Computed values

When CsIrS2 (P6_3/mmc, no. 194) is calculated with HISS, the electron effective mass is 0.37 m₀. We ran r2SCAN+rVV10 on Pb2CaB6O12 (R-3, no. 148) (under biaxial strain of -1.5% in the (0001) plane) and found that its electron effective mass is 2.08 m₀.